gas-phase ZnCl2 + (CH3)3CNH2 ⟶ Zn((CH3)3CNH)Cl + HCl; ωB97M-V//ωB97X-D3(BJ); H(products) − H(reactants) at 298 K: 101.6 kJ/mol; Gibbs free energy of the products relative to the reactants at 100 °C and 1 bar: 100.0 kJ/mol; Gibbs free energy of the products relative to the reactants at 200 °C and 1 bar: 100.0 kJ/mol; Gibbs free energy of the products relative to the reactants at 300 °C and 1 bar: 99.9 kJ/mol; Gibbs free energy of the products relative to the reactants at 400 °C and 1 bar: 99.8 kJ/mol
gaseous Mn(OH)(Me-amd), name: (N,N'-dimethylacetamidinato)(hydroxo)manganese; binary-encounter-Bethe (BEB) theory on Hartree-Fock orbitals with an ωB97M-V threshold (remark: not checked against measurements; its ionization threshold is unsure); total EI cross section (8 eV): 0.0682 Å²; total EI cross section (10 eV): 0.477 Å²; total EI cross section (12 eV): 0.995 Å²; total EI cross section (15 eV): 2.45 Å²; total EI cross section (20 eV): 6.01 Å²; total EI cross section (30 eV): 11.7 Å²
amorphous mixed oxide of indium, gallium and zinc in the atomic proportions 2:1:2, H atom (neighbours Zn at 1.64 Å (which has 3 O), Zn at 1.80 Å (3 O); nearest O at 2.85 and 2.92 Å) at an O vacancy holding one H (charge 0; as H on metal; the missing O was bonded to 1 In and 3 Zn; nearest metals Zn at 1.8 Å, Zn at 2.3 Å, Zn at 2.3 Å, In at 3.1 Å and Zn at 3.6 Å); LAK on r2SCAN geometries (remark: a learned potential made the glass; this form is never the stable one in HSE06); integrated s spin density within the atom's PAW sphere: 0.019 electrons
Ir(CH3NC(CH3)NCH2)(CO)2 adsorbed on Ir(111) precovered with 6.2 CN per nm², 1.61 nm² cell; r2SCAN+rVV10//rev-vdW-DF2 (remark: the same calculation in rev-vdW-DF2 missed its lab check on clean surfaces; the layer rearranges into a higher form than its reference, and a lower one may exist; the search may have missed a lower arrangement of the layer; it binds differently on the clean surface); change in adsorption energy relative to the clean surface (positive = weaker binding): 1.13 eV
Co (space group P63/mmc, #194), free-standing (0001) slab, 0.79 nm thick,, slab of 4 atomic layers, ordered O adlayer (9.6 atoms/nm²) on the top surface; DFT-PBEsol; max. site magnetic moment: 1.72 μ_B; lowest site magnetic moment (largest moment taken as positive): 0.06 μ_B; net magnetic moment per 9-atom cell (sum of atomic moments): 12.48 μ_B
an O vacancy holding two H in amorphous Ga-Zn oxide (Ga:Zn = 1:1); HSE06 (relaxed in HSE06) (remark: a learned potential made the glass; not checked against measurements); between-site standard deviation of the minimum single-jump migration energy E_m for going from two H on metal atoms to one on metal and one in an OH group at charge 0: 0.10 eV
O interstitial in 3:2:1 (In:Ga:Zn) amorphous In-Ga-Zn oxide, averaged over sites; DFT-r2SCAN (remark: a learned potential made the glass; not checked against measurements; it may sooner change its charge at most sites; a lower hop is often missed); lowest single-hop barrier (charge 0, the O-O bond passes to another pair of O): 1.06 eV
bare tetragonal W2N(001), of the β-Mo2N type, ordered monolayer of the thiol C8H18S (R-SH → RS* + ½ H2, R = octyl), molecular coverage 5.46 nm⁻², 1 per periodic cell; optB88-vdW on rev-vdW-DF2 geometries (remark: not checked against measurements; noisy by about 0.05 eV); substrate workfunction (WF) before SAM deposition: 4.23 eV
bare Rh(111), Cl atom (in Cl4Ta; bonded to Ta, and to Rh of the surface; one of 3 alike) of the adsorbed product of the step TaCl5 → TaCl4* + Cl*, coverage 1.01 per nm²; RPBE ΔSCF on r2SCAN+rVV10 geometries (remark: its lab check passed, but had no case like this; the product may have lower forms); Cl 2p3/2 binding energy (referenced to the Fermi level, calibrated to one measured line): 198.62 eV
Mo (space group Im-3m, #229), ordered alloy formed by replacing 1 out of every 16 Mo atoms with Cd, Mo15Cd cell in Pm-3m, no net charge, uniaxial-stress tension in [100], other stress components zero; DFT-PBEsol; Cauchy stress at 12.5% tensile strain: 22.0 GPa; Cauchy stress at 15% tensile strain: 20.7 GPa
rutile GeO2, interstitial Pd atom; DFT-HSE06 (remark: a lower state may be missing; this method missed its lab check on levels); zero-phonon line energy E_ZPL for capture of an electron by the defect with charge +3: 2.18 eV; relaxation energy E_rel (electron capture, initial charge +3): 1.18 eV; average vibrational quantum for electron capture by a centre of charge +3: 73 meV; lower limit of the Huang-Rhys parameter for electron capture at q = +3: 16.2; classical barrier height E_b for radiationless electron capture at defect charge +3: 0.22 eV; emission peak energy for radiative electron capture in charge state +3: 1.01 eV
F-terminated β-Ga2O3(010) (11.6 F/nm²), ligand transfer F* + SiH2Cl2 → Cl* + SiH2FCl, which hands Cl to a top Ga atom (originally bonded to 3 F and 2 O), 1.37 nm² supercell; ωB97M-V//r2SCAN+rVV10 (remark: r2SCAN+rVV10 missed its lab check on barriers; a lower path may exist; a more strongly bound state lies off this path; the ligand ends on another atom; the surface is metastable, as it has a lower form); overall activation barrier including product desorption (maximum energy increase from any state to a subsequent one): 0.15 eV
bare Ti(0001) slab, surface Ti atom (bonded to 9 Ti, and to 2 Cl of the adsorbate; 0.2 Å above the adsorbate-free surface's top heavy atom) beside reacted HfCl4 (split into Cl2Hf (on Ti) and 2 × Cl (on Ti)), 0.84 nm⁻² coverage; PBEsol ΔSCF on r2SCAN+rVV10 geometries (remark: its lab check passed, but had no case like this; other products may be lower); Ti 2p3/2 binding energy (referenced to the Fermi level, calibrated to one measured line): 453.85 eV; E_B(Ti 2p3/2) − E_B(substrate Ti 2p3/2): 0.12 eV
the reaction SiCl2* → SiCl* + Cl* on Si-terminated Mo5Si3(110); optB88-vdW//rev-vdW-DF2 (remark: not checked against measurements); surface reaction energy ΔE, each adsorbate in its own cell: -0.30 eV
amorphous WO3, reaction W-O + NH3 → W-NH2 + H-O of one molecule with one W-O bond, at one 1.94 Å bond picked for a low transition state, with the attacked W bonded to 5 O, and the leaving O to 2 W at an angle of 105° to the bond, at the transition state; r2SCAN+rVV10 (remark: a learned potential made the glass; other bonds change too; its cells are open ones, with large voids); partial-Hessian imaginary frequency (remaining host atoms fixed): 533 cm⁻¹; d(W–O) between the attacked and leaving atoms: 3.04 angstrom; distance from the molecule-derived N to the attacked W site: 2.03 angstrom; N(molecule)–H(transferred) distance: 1.37 angstrom; interatomic distance between the departing O and the migrating H: 1.14 angstrom
zincblende InP (space group F-43m, #216), Cu on the In site, N↑ − N↓ equivalent to 2 μB at q = 0 and 1 μB at q = -1; DFT-HSE06; (0/1-) acceptor level above the valence band: 0.24 eV; (0/1-) acceptor level below the conduction band: 1.11 eV [measured: InP (F-43m): defect level above the valence band 0.06 eV (for Cu, acceptor)]
the reaction SiH3N(CH3)2* → SiH2N(CH3)2* + H* on Si-terminated CoSi2(111) precovered with 3.4 (EtCp) per nm², 1.49 nm² cell; rev-vdW-DF2 (remark: this method missed its lab check on clean surfaces' barriers; the layer has a lower arrangement that the search missed; the barrier may be too high, as the path starts above the reactants' lowest state; the clean surface was searched harder than the layer; it binds differently on the clean surface; the clean surface's cell may differ in width; the clean surface's value is doubtful); TS energy shift, covered minus clean surface, gas-referenced: 1.95 eV
bare α-Al2O3 (0001) substrate, Cl atom (bonded to Nb; Cl-Nb 2.44 Å) of intact adsorbed NbCl5, 0.73 nm⁻² coverage; r2SCAN ΔSCF on r2SCAN+rVV10 geometries (remark: not checked against measurements; at best metastable, as a reacted form is lower); initial-state part of the Cl 2p3/2 BE shift, referenced to Cl bonded to Nb in gaseous NbCl5, mean over 5 such atoms: -1.97 eV
In impurity at the (11-24) symmetric tilt boundary with [1-100] tilt axis in hexagonal close-packed Ru, one impurity atom per 0.65 nm²; DFT-r2SCAN (remark: only its sign was checked against measurements; the host has moments that may be an artifact); change in Griffith work of interfacial separation per solute atom (Rice-Wang, negative if embrittling), solute at the energetically preferred site on either fracture surface: -1.69 eV; change in work of separation per unit area (solute at its most stable site on either fracture surface): -0.42 J m-2
Ta(110) with 0.8×10¹⁴ cm⁻² Br adsorbed on the terrace, etch step *Ta + *Br → TaBr(g) (the Ta is an adatom, and takes Br from the terrace), 1.23 nm² supercell; rev-vdW-DF2//r2SCAN+rVV10 (remark: not checked against measurements; a higher saddle may lie on the way; its electronic state is in doubt); activation energy barrier: 0.38 eV
polar Pca2₁ HfO2 with cation-site fractions of 12.5% Y and 6.25% Mo, unstressed, one Hf26Y4Mo2O64 SQS, uniform polarization inversion, polar → tetragonal → reversed polar; DFT-r2SCAN (remark: not checked against measurements); energy difference between the reversed and initial states at fixed dopant positions: -0.5 meV per formula unit; ferroelectric polarization P_s along c, half of the total reversal 2P_s: 43.0 μC cm⁻²
c-Si, Au–Li defect pair (Au_{Si}–Li_{i}), charge -1, Cs but nearly C3v symmetry, atom: the defect's Li, with 1 Au and 9 Si as neighbours; PBEsol at r2SCAN's lattice; Einstein wavenumber ν̃_E in the stiffest direction with the remaining atoms held fixed (supercell of 64 sites, one k-point): 446 cm⁻¹
C in an interstitial site of the Σ3 (111)[1-10] symmetrical tilt boundary in CsCl-structured NiAl, one impurity atom per 0.57 nm²; DFT-PBEsol (remark: not checked against measurements; the fracture surfaces are metastable); change in Griffith work of interfacial separation per solute atom (Rice-Wang, negative if embrittling), solute at the energetically preferred site on either fracture surface: -0.67 eV
RuAl (space group Pm-3m, #221), rhenium atoms randomly occupying aluminum lattice sites, Al-site fraction 6%, overall site fraction 2.8/100, no phonons, direction-averaged; PBEsol + Kubo-Greenwood; ρ_0: 16.9 μΩ cm; ρ_res/c (c = defect concentration): 6.0 μΩ cm per % of sites